Simulation summary

crystal, system, theory, remark, harmonic vibrational frequency [cm-1]
Q³ α-cristobalite SiO2(101) surface (4.9 SiOH nm⁻²), "gain peak (mostly the C-H stretch of CH2 bonded to two C) in the infrared difference spectrum (after less before, reacting groups only, field normal to the surface, 20 cm-1 line width) of the step O-H* + Ir(MeCp)(chd) → O-Ir(chd)* + MeCpH (chd = 1,3-cyclohexadiene), 1.6 nm² cell", r2SCAN+rVV10, such values missed their lab check in r2SCAN+rVV10; the product may have lower forms, 3009